Computed values

amorphous Si3N4, surface groups: 4.3 NH2/nm² + 4.3 NH/nm², reaction N-H* + SiHCl3 → N-SiHCl2* + HCl, 10 Pa gas pressure, 1.16 nm² cell; transition-state theory on HSE06-D3(BJ)//r²SCAN+rVV10 (remark: r2SCAN+rVV10 missed its lab check on sticking probabilities; a lower path may exist; an adduct forms first, over the path's highest saddle; its edge-sharing tetrahedra may be unusually reactive; one patch of a glass that a learned potential made; the slab has a lower form); log10 of the reaction probability per collision (250 °C) -2.0
clean (0001) facet of Ru, reaction HfCp2Me2 → C12H15Hf* + H* (by C-H scission; HfCp2Me2 = bis(cyclopentadienyl)dimethylhafnium) at a full inhibitor layer of 3-hexyne (bound by hexyne → C6H9* + ½ H2; 3.2 per nm²), 10 Pa gas pressure, 1.57 nm² cell; transition-state theory on optB88-vdW//r²SCAN+rVV10 (remark: not checked against measurements; assumes that the H is carried off; the inhibitors move aside, over an unknown barrier; with estimated vibrations); log10 of the net rate per site in s⁻¹, ignoring competing reactions (150 °C) -26.1; log10 of the net rate per site in s⁻¹, ignoring competing reactions (250 °C) -21.8; log10 of the net rate per site in s⁻¹, ignoring competing reactions (350 °C) -18.8
CoSi2(111) (bare, Si-Co-Si termination), reaction C4H9S* → C4H9* + S* at a full inhibitor layer of butanethiol (bound by BuSH → C4H9S* + H*; 3.6 per nm²), surface cell area 1.10 nm²; r²SCAN+rVV10 (remark: this method missed its lab check on layers' densities and losses; the products may lie far above their lowest places); reaction energy (to the adsorbed products) -0.69 eV
bare W(110), reaction [C3H5O]* + HfCl4 → Cl* + [C3H5O]HfCl3 at a full inhibitor layer of acetone (bound by acetone → C3H5O* + ½ H2; 4.7 per nm²), 1.48 nm² cell; r²SCAN+rVV10 (remark: not checked against measurements); reaction energy (from the separated reactants to the separated products) -0.15 eV
bare Cu(111), reaction HfCp(NMe2)3 → C11H22HfN3* + H* (by C-H scission; HfCp(NMe2)3 = (cyclopentadienyl)tris(dimethylamido)hafnium) at a full inhibitor layer of butyltrihydroxysilane (bound by Si(nBu)(OH)3 → SiC4H11O3* + ½ H2; 5.4 per nm²), less one molecule per cell,, 1.48 nm² cell, gas at 10 Pa; transition-state theory on r²SCAN+rVV10 (remark: not checked against measurements; a surface atom is drawn up, over an unknown barrier; from a constrained structure, not a true saddle; the final products' energy is unknown; the inhibitors move aside, over an unknown barrier; the reference layer relaxed to a lower form; with estimated vibrations); log10 of the net rate per site in s⁻¹, ignoring competing reactions (150 °C) -41.9; log10 of the net rate per site in s⁻¹, ignoring competing reactions (250 °C) -34.4; log10 of the net rate per site in s⁻¹, ignoring competing reactions (350 °C) -29.3
bare W-terminated WC(0001), bis(ethylcyclopentadienyl)ruthenium adsorbed on a full inhibitor layer of (dimethylamino)trimethylsilane (bound by SiMe3(NMe2) → SiC4H12N* + CH3*; 1.1 per nm²), surface cell area 0.88 nm²; rev-vdW-DF2//r²SCAN+rVV10 (remark: not checked against measurements; crowded by its periodic images); molecular adsorption energy (negative if bound) -0.86 eV
SiOCH model surface of methylated a-SiO2 (2.8 Si-CH3/nm², 1.4 OH/nm²), dimethylamine adsorbed on a full inhibitor layer of (dimethylamino)trimethylsilane (bound by SiMe3(NMe2) + H* → SiC3H9* + C2H7N; 0.7 per nm²), surface cell area 1.45 nm²; transition-state theory on optB88-vdW//r²SCAN+rVV10 (remark: r2SCAN+rVV10 missed its lab check on layers' densities and losses; one patch of a glass that a learned potential made; the slab may have a lower form); log10 of the rate constant of molecular desorption in s⁻¹ (150 °C) 11.2; log10 of the rate constant of molecular desorption in s⁻¹ (250 °C) 12.1; log10 of the rate constant of molecular desorption in s⁻¹ (350 °C) 12.6; log10 of the rate constant of molecular desorption in s⁻¹ (450 °C) 12.9
Si(110):H with one Si–H bond per top-layer atom, reaction Si-H* + GeCl4 → Si-GeCl3* + HCl, 10 Pa gas pressure, 1.25 nm² cell; transition-state theory on rev-vdW-DF2//r²SCAN+rVV10 (remark: this method missed its lab check on sticking probabilities; with estimated vibrations); log10 of the net rate per site in s⁻¹, ignoring competing reactions (150 °C) -22.4; log10 of the net rate per site in s⁻¹, ignoring competing reactions (250 °C) -18.1; log10 of the net rate per site in s⁻¹, ignoring competing reactions (350 °C) -15.1; log10 of the net rate per site in s⁻¹, ignoring competing reactions (450 °C) -13.0
a-Al2O3 with a surface OH coverage of 7.2 per nm², reaction [C2H3O2]* + MoF6 → F* + [C2H3O2]MoF5* at a full inhibitor layer of acetic acid (bound by AcOH + OH* → C2H3O2* + H2O; 5.4 per nm²), 10 Pa gas pressure, 1.11 nm² cell; transition-state theory on optB88-vdW//r²SCAN+rVV10 (remark: not checked against measurements; from a constrained structure, not a true saddle; one patch of a glass that a learned potential made; other bonds change too; the constraint may raise the top; the product can fall back, so it assumes a further step that takes 1 s; the reference layer relaxed to a lower form; the slab has a lower form; with estimated vibrations); log10 of the net rate per site in s⁻¹, ignoring competing reactions (250 °C) -25.7; log10 of the net rate per site in s⁻¹, ignoring competing reactions (400 °C) -23.1; log10 of the net rate per site in s⁻¹, ignoring competing reactions (550 °C) -21.5
hydroxylated rutile-type SnO2(110) with 4.7 μ1-OH and 4.7 μ2-OH per nm², reaction O-H* + MoO2Cl2 → O-MoO2Cl* + HCl at a full inhibitor layer of (dimethylamino)trimethylsilane (bound by SiMe3(NMe2) + H* → SiC3H9* + C2H7N; 2.3 per nm²), less one molecule per cell,, 10 Pa gas pressure, 1.29 nm² cell; transition-state theory on rev-vdW-DF2//r²SCAN+rVV10 (remark: not checked against measurements; sensitive to the slab's thickness; with estimated vibrations); log10 of the net rate per site in s⁻¹, ignoring competing reactions (250 °C) -0.8; log10 of the net rate per site in s⁻¹, ignoring competing reactions (400 °C) -0.7; log10 of the net rate per site in s⁻¹, ignoring competing reactions (550 °C) -0.6
a-HfO2 with a surface OH coverage of 6.7 per nm², reaction MoCl5 → MoCl4* + Cl* at a full inhibitor layer of trimethoxy(propyl)silane (bound by Si(nPr)(OMe)3 + H* → SiC5H13O2* + CH4O; 2.5 per nm²), surface cell area 1.19 nm²; r²SCAN+rVV10 (remark: not checked against measurements; from a constrained structure, not a true saddle; one patch of a glass that a learned potential made); transition-state energy (relative to the separated reactants) 0.66 eV; activation barrier (from the adsorbed state) 1.31 eV; shift of the transition-state energy by the inhibitor (inhibited less uninhibited surface, each at its best site) 3.24 eV
hydroxylated monoclinic ZrO2(-111) slab with 4.5 bridging OH groups per square nanometre, bearing the O-H* + MoO2Br2 → O-MoO2Br* + HBr product, reaction MoO2Br* + H2 → MoHOBr(OH)*, surface cell area 1.33 nm²; HSE06-D3(BJ)//r²SCAN+rVV10 (remark: not checked against measurements); activation barrier (from the adsorbed state) 1.70 eV; transition-state energy (relative to the separated reactants) 1.50 eV; reaction energy (from the separated reactants to the adsorbed products) 0.18 eV
clean (110) facet of Mo, reaction Mo(PhEt)2 → Mo(PhEt)* + PhEt* (Mo(PhEt)2 = bis(ethylbenzene)molybdenum) at a full inhibitor layer of acetylacetone (enol) (bound by Hacac → C5H7O2* + ½ H2; 3.3 per nm²), less one molecule per cell,, 10 Pa gas pressure, 1.54 nm² cell; transition-state theory on rev-vdW-DF2//r²SCAN+rVV10 (remark: not checked against measurements; a by-product's leaving isn't counted; a spectator ligand has slipped on or left its metal; from a constrained structure, not a true saddle; other bonds change too; the top may be a constrained point on the way into the layer; with estimated vibrations); log10 of the net rate per site in s⁻¹, ignoring competing reactions (150 °C) -27.3; log10 of the net rate per site in s⁻¹, ignoring competing reactions (250 °C) -22.3; log10 of the net rate per site in s⁻¹, ignoring competing reactions (350 °C) -18.8
distorted bare cubic TaN(100) surface, HfCl4 adsorbed on a full inhibitor layer of pyridine (bound by pyridine → C5H4N* + ½ H2; 5.2 per nm²), less one molecule per cell,, surface cell area 1.54 nm²; transition-state theory on optB88-vdW//r²SCAN+rVV10 (remark: not checked against measurements; its electronic state is in doubt; the ideal slab's distortion is peculiar to this cell; with estimated vibrations); Arrhenius activation energy of molecular desorption (250 °C) 1.84 eV; log10 of the rate constant of molecular desorption in s⁻¹ (150 °C) -3.9; log10 of the rate constant of molecular desorption in s⁻¹ (250 °C) 0.3; log10 of the rate constant of molecular desorption in s⁻¹ (350 °C) 3.1
clean TiN (100) facet, tricarbonyl(trimethylenemethane)ruthenium adsorbed on a full inhibitor layer of 1,3-dimethylimidazol-2-ylidene (bound by IMe → C5H7N2* + ½ H2; 3.4 per nm²), less one molecule per cell,, surface cell area 1.78 nm²; r²SCAN+rVV10; shortest distance from the molecule's O to the surface's Ti 2.56 Å; height of the precursor's Ru above the undisturbed layer's top heavy atom 0.1 Å; net Bader charge of the adsorbed molecule -0.34 e
hydroxylated wurtzite ZnO(0001), with 5.6 bridging OH per nm², MoO2Cl2 adsorbed on a full inhibitor layer of aniline (bound by aniline + OH* → C6H6N* + H2O; 4.9 per nm²), 1.44 nm² cell, gas at 10 Pa; transition-state theory on HSE06-D3(BJ)//r²SCAN+rVV10 (remark: not checked against measurements; the polar slab has an unscreened field; with estimated vibrations); log10 of the equilibrium fractional coverage by the intact molecule, ignoring reactions (400 °C) -10.1